r²SCAN ΔSCF on r²SCAN+rVV10 geometries gives an O atom (in CO; bonded to C, and to 3 Ta of the surface) of the adsorbed product of the step Ru(dmbd)(CO)3 → Ru(dmbd)(CO)2* + CO* (dmbd = 2,3-dimethylbutadiene) on adsorbate-free Ta (110) facet (coverage 0.81 per nm²) (remark: not checked against measurements; the product may have lower forms) a core-level O 1s binding-energy shift (relative to O bonded to C in gaseous Ru(dmbd)(CO)3, after adding the adsorbate-free surface's work function) of -2.01 eV, an initial-state part of the O 1s shift (relative to O bonded to C in gaseous Ru(dmbd)(CO)3, after adding the adsorbate-free surface's work function) of 1.04 eV and a final-state (screening) part of the O 1s shift (relative to O bonded to C in gaseous Ru(dmbd)(CO)3, after adding the adsorbate-free surface's work function) of -3.05 eV.
r²SCAN-D4//ωB97X-D3(BJ) predicts that the gas-phase dissociation nPrOH → CH3CH2CHOH + H (parent molecule: 1-propanol) (remark: not checked against measurements) has a bond dissociation energy at 0 K of 3.78 eV.
HSE06 on r²SCAN geometries gives a Zn atom (bonded to 4 O; 2.81 Å from the defect) at an O vacancy holding one H (charge -1; as H on metal; the missing O was bonded to 4 Zn; nearest metals Zn at 1.9 Å, Zn at 2.1 Å, Zn at 2.1 Å, Zn at 2.8 Å and Zn at 3.0 Å) in In-Ga-Zn oxide (amorphous, 1:1:4 metal atomic ratio) (remark: such values missed their lab check; a learned potential made the glass; it may ionize in a larger cell; metals trap two of the electrons, and in HSE06 such forms are almost never as stable as charge +1) a quadrupole coupling C_Q of ⁶⁷Zn of 20.4 MHz.
ωB97M-V/SMD//B3LYP-D4 gives water attack on SiH₂F-H with Si–H bond rupture in aqueous media (3 further explicit waters, in pure water, associative path) (remark: this method missed its lab check; the change with temperature is unreliable) a Gibbs energy barrier at 80 °C (largest rise from the reactants or any minimum reached first) of 80.9 kJ/mol, a log10 of the Eyring rate per bond in s⁻¹ (80 °C, in pure water) of 0.9, a Gibbs energy barrier at 160 °C (largest rise from the reactants or any minimum reached first) of 91.4 kJ/mol and a log10 of the Eyring rate per bond in s⁻¹ (160 °C, in pure water) of 1.9.